DFT results

With r2SCAN ΔSCF on r2SCAN+rVV10 geometries, we obtain for a Co atom (bonded to 7 C, and to Zr of the surface) of intact adsorbed CoCp(CO)2 on bare monoclinic ZrO2(-111) (coverage 0.75 per nm²) (remark: not checked against measurements; less sure, as electrons probably drifted into a level that the hole pulls down; less sure for a transition metal in a compound) a core-level Co 2p3/2 binding-energy shift (relative to Co bonded to 7 C in gaseous CoCp(CO)2) of -1.34 eV and a final-state (screening) part of the Co 2p3/2 shift (relative to Co bonded to 7 C in gaseous CoCp(CO)2) of -1.48 eV.

With PBEsol ΔSCF on r2SCAN+rVV10 geometries, we obtain for a Co atom (in C11H10Co2O5; bonded to 4 C, and to 3 Cu of the surface) of the adsorbed product of the step CCTBA → CO* + C11H10Co2O5* (CCTBA dissociates at its Co-C bond) on clean Cu(111) (coverage 1.14 × 10¹⁴ cm⁻²) (remark: not checked against measurements; the product may have lower forms; less sure for a transition metal in a compound) a core-level Co 2p3/2 binding-energy shift (relative to Co bonded to 5 C and Co in gaseous CCTBA, after adding the adsorbate-free surface's work function) of -2.63 eV.